At the RPBE ΔSCF on r²SCAN+rVV10 geometries level, a surface Mo atom (bonded to 2 O and 10 Mo; 1.1 Å below the surface's top heavy atom; one of 8 alike) of Mo(110) surface with a 1/2 ML (2×1) oxygen overlayer in threefold sites shows a Mo 3d5/2 binding energy (referenced to the Fermi level, calibrated to one measured line) of 228.23 eV and a ΔBE(Mo 3d5/2) vs. the substrate peak of 0.33 eV.